Calculated properties

DFT-PBEsol gives Mg4NiPdAl2 (P-3m1) (2 + 2 superlattice) (remark: doubtful: the k-mesh, or the interpolation on it, may be too coarse) a density of states within about 0.4 eV of the Fermi level of 0.335 states/eV per atom. DFT-r2SCAN gives Ir4CoPtNi2 (P-4m2) (2 + 2 superlattice) a density of 18.25 g/cm³, a mean distance to the nearest neighbour of 2.606 Å, a lattice constant a of 3.711 Å, a lattice constant c of 15.06 Å, a mean distance from Co to its 12 nearest neighbours of 2.610 Å and a mean distance from Pt to its 12 nearest neighbours of 2.665 Å. DFT-r2SCAN gives USbSe (P4/nmm) a formation energy of -1.22 eV/atom. mBJ predicts that Cs$_2$BaSrSb$_2$ (Pmma) (2 + 2 superlattice) has a hole mass (harmonic mean over directions) of 1.803 m_e. TPSSh predicts that CsRbKCu3AsP (R3m) (superlattice with a 1 + 1 repeat) has a theoretical band gap of 1.96 eV. DFT-PBEsol predicts that KBrF (I4/mmm) has a formation energy of -1.92 eV/atom. mBEEF gives Pt$_4$NiCu$_3$ (P4/mmm) a theoretical band gap of 0.00 eV. DFT-PBEsol gives Al$_2$Si$_2$SbP (Pc) (2 + 2 superlattice) a hole mass (harmonic mean over directions) of 0.319 m_e.